Computed values

Task: estimate the HSE06 result for V_O + N near the interface of a-Al2O3 on a-InGaZnO4 (1.4 angstroms inside the Al2O3 (amorphous) from interface 2) (remark: one site in one model).
Answer: net spin moment of the cell at charge -1 0.00 Bohr magnetons, nearest-neighbor distance of the N atom, to Al, charge state -1 1.801 Å and IAO charge of the N atom, charge state -1 -1.15 e

Q: What does HSE06 give for V_O + N near the interface of a-HfO2 on a-In3GaZn2O8 (6.4 angstroms inside the In3GaZn2O8 (amorphous) from interface 1) (remark: one site in one model)?
A: The net spin moment of the cell at charge -1 is 0.00 Bohr magnetons, the nearest-neighbor distance of the N atom, to Ga, charge state -1 is 1.834 Å and the IAO charge of the N atom, charge state -1 is -1.11 e.

Task: estimate the HSE06 result for a Si dangling bond (backed by three Si, a centre of the Pb family) near the interface of SiO2 on Si(111) (1.1 Å into the Si from interface 1) (remark: one site in one model).
Answer: net spin moment of the cell at charge -1 0.00 Bohr magnetons, shortest interatomic distance from the Si atom to a bonded neighbor, Si, charge state -1 2.353 Å and IAO charge of the Si atom, charge state -1 -0.26 e

Q: What does HSE06 give for interstitial H near the interface of nitrided SiO2 on the polar faces of 4H-SiC (4.9 Å into the 4H-SiC from interface 1, the Si face, (0001), of 4H-SiC against nitrided SiO2, bonded to 1 C + 1 Si at charge +1, bonded to 4 Si at charge -1) (remark: one site in one model; its depth differs with its charge)?
A: The net spin moment of the cell at charge -1 is 0.00 Bohr magnetons, the nearest-neighbor distance of the H atom, to Si, charge state -1 is 1.775 Å and the IAO charge of the H atom, charge state -1 is -0.31 e.

Q: What does HSE06 give for an O vacancy with added N near the interface of amorphous Al2O3 on bixbyite In2O3(001) (4.7 Å into the bixbyite In2O3 from interface 1) (remark: one site in one model)?
A: The net spin moment of the cell at charge +3 is 2 Bohr magnetons, the nearest-neighbor distance of the N atom, to O, charge state +3 is 1.248 Å, the IAO charge of the N atom, charge state +3 is -0.12 e and the maximum Hirshfeld spin moment on a single atom (N), charge state +3 is 1.07 Bohr magnetons.

Task: estimate the HSE06 result for an N vacancy near the interface of Si3N4 on Si(001) (3.3 Å into the amorphous Si3N4 from interface 2, at a site bonded to 3 Si) (remark: one site in one model).
Answer: net spin moment of the cell at charge -1 0.00 Bohr magnetons and shortest Si-Si distance across the vacancy in charge state -1 2.41 Å

Q: What does HSE06 give for interstitial H at the interfaces of Si3N4 on both polar surfaces of GaN (5.4 Å into the GaN from interface 2, the N face, (000-1), of GaN against Si3N4, bonded to 1 Ga + 1 N at charge +1, bonded to 3 Ga at charge -1) (remark: one site in one model)?
A: The net spin moment of the cell at charge -1 is 0.00 Bohr magnetons, the nearest-neighbor distance of the H atom, to Ga, charge state -1 is 1.797 Å and the IAO charge of the H atom, charge state -1 is -0.24 e.

Q: What does HSE06 give for gold adatom on a free-standing trigonal-prismatic (2H) WS2 monolayer (remark: such sites, shapes and spins missed their lab check)?
A: The total spin magnetisation (q = +1) is 0.0 Bohr magnetons, the shortest Au–S interatomic distance at charge +1 is 2.26 Å, the vertical height of Au above the outermost atomic layer of the monolayer, charge state +1 is 2.20 Å, the Bader (QTAIM) charge of the Au atom, q = +1 is 0.35 e, the total spin magnetisation (q = 0) is 1 Bohr magnetons and the shortest Au–S interatomic distance at charge 0 is 2.41 Å.